Co₆O₇(OH)₅ (P2₁/m, no. 11) was studied in r2SCAN meta-GGA (remark: the magnetic order is undecided), where its max. atomic moment equals 0.30 Bohr magnetons, its net magnetization equals 0.00 T and its E(lowest non-FM order) − E(FM) equals -1 meV per magnetic atom.